We ran r2SCAN shifted to the HSE06 gap on RbTlCaF4 [I4mm] and found that its refractive index perpendicular to the c axis at 589 nm is 1.63 and its refractive index for 589 nm light polarised parallel to the c-axis is 1.62. We ran r2SCAN shifted to the HSE06 gap on ScIn3F6 [I4/m] and found that its refractive index perpendicular to the c axis at 589 nm is 2.08 and its refractive index for 589 nm light polarised parallel to the c-axis is 2.05. We ran r2SCAN+rVV10 shifted to the HSE06 gap on Te17Se12 [P1] and found that its 589 nm refractive index along an indicatrix axis inclined at 27° to a is 3.66, its refractive index at 589 nm in a direction 45° from the b axis is 4.25 and its n at 589 nm along the indicatrix axis 32° from the crystallographic c axis is 4.39. We ran r2SCAN shifted to the HSE06 gap on Cs2Sr2IrO6 [C2/m] and found that its n at 589 nm along the indicatrix axis 42° from the crystallographic c axis is 2.17, its 589 nm refractive index along an indicatrix axis inclined at 27° to a is 2.21 and its refractive index along the b axis at 589 nm is 2.31. When ordered CsI0.375Br0.625 [R-3m] is calculated with r2SCAN+rVV10 shifted to the HSE06 gap, the refractive index perpendicular to the c axis at 589 nm is 1.68 and the refractive index for 589 nm light polarised parallel to the c-axis is 1.69. When Ca4SbAsO [I4mm] is calculated with r2SCAN shifted to the HSE06 gap, the refractive index perpendicular to the c axis at 589 nm is 3.27 and the refractive index for 589 nm light polarised parallel to the c-axis is 2.94. When NiFeNbO4F2 [Pm] is calculated with r2SCAN+U shifted to the HSE06 gap, the n at 589 nm along the indicatrix axis 39° from the crystallographic c axis is 2.05, the 589 nm refractive index along an indicatrix axis inclined at 39° to a is 2.24 and the refractive index along the b axis at 589 nm is 2.27. When C20H13ClS [P-1] is calculated with r2SCAN+rVV10 shifted to the HSE06 gap, the refractive index at 589 nm in a direction 32° from the b axis is 1.87, the n at 589 nm along the indicatrix axis 55° from the crystallographic c axis is 2.25 and the 589 nm refractive index along an indicatrix axis inclined at 42° to a is 2.30.